First-principles data

At the AM05 level, Mn3Au4 (I4/mmm, no. 139) (remark: not the ground state) shows a density of states within about 0.2 eV of the Fermi level of 0.606 states/eV per atom, a spin polarisation near the Fermi level of -43.28 % and a largest spin moment on one atom of 3.896 μB. According to r2SCAN, Mg3IrCu(100) (Cmcm, no. 63) (film thickness 4.4 Å) (remark: doubtful) has a density of states within about 0.2 eV of the Fermi level of 0.568 states/eV per atom.